DFT results

Calculations on an O atom (bonded to 1 Ga and 2 Zn; to 1 Ga and 3 Zn without the defect; 3.40 Å from the defect) at interstitial H (charge +1; as a hydroxyl; nearest metals Zn at 2.4 Å, Zn at 2.4 Å, Zn at 2.4 Å, Ga at 2.4 Å and In at 2.7 Å) in low-density a-InGaZnO$_4$ (ρ = 5.53 g/cm³) with HSE06 on r²SCAN geometries (remark: such values missed their lab check; a learned potential made the glass) yield a quadrupole coupling C_Q of ¹⁷O of 3.97 MHz.